crystal; space group; case; method; remark; result
AgIn2NiPd; P3m1; under 12 GPa; r2SCAN meta-GGA; -; "length of lattice vector a 4.242 Å; cell length c 5.318 Å; density 10.07 g/cm³; mean nearest-neighbour distance 2.575 Å; d_min(Ag–first shell) 2.654 Å; maximum first-shell Ag–neighbour separation r_max 2.904 Å"
Co2F2OSe2Sr2; I4/mmm; under 12 GPa; PET-OMat-S (machine-learned potential); -; minimum optical phonon frequency ω_min at the Γ point (imaginary modes negative) 112.1 1/cm
Au2Cu3Sn; C2/m; -3% equibiaxial strain in (010); GGA-PBEsol; -; minimum optical phonon frequency ω_min at the Γ point (imaginary modes negative) 69.01 1/cm
YTaN2O; Ima2; -; GGA-PBEsol; without LO-TO splitting; highest-frequency Γ mode without LO–TO splitting 913 1/cm
AlAuLa; P-62m; -; r2SCAN meta-GGA; -; volume per atom 23.4 Å^3/atom
BeS2Zn; P3m1; [1-100] axis strained uniaxially by -2%; MACE-MPA-0 (machine-learned potential); -; "strain energy 2.237 meV/atom; uniaxial stress (+ tensile, − compressive) -2.064 GPa"
TaTiW6; Amm2; -; r2SCAN meta-GGA; -; volume per atom 16.1 Å^3/atom
AgCd; I4_1/amd; lattice fixed to that of AuAg; DFT-LDA; -; "density of states within about 0.2 eV of the Fermi energy 0.264 states/eV per atom; Fermi velocity averaged over the Fermi surface 13.93 10⁵ m/s"
CuRhRuTa; F-43m; -; HISS; -; "density of states within about 0.2 eV of the Fermi energy 0.436 states/eV per atom; Fermi velocity averaged over the Fermi surface 6.085 10⁵ m/s"
TaNb3AsBi3; Pmm2; -1.2% uniaxial strain along [010]; GGA-PBEsol; -; minimum optical phonon frequency ω_min at the Γ point (imaginary modes negative) 40.58 1/cm
Ba2BiO5Sb; P2_1; -; DFT-LDA; -; formation energy referenced to the P21/c phases of Ba2Bi2O5 and Ba2Sb2O5 -9.364 meV/atom
Ca2Cu2In; Immm; -; PET-MAD-S 1.6 (machine-learned potential); -; formation energy from the elements -0.29 eV per atom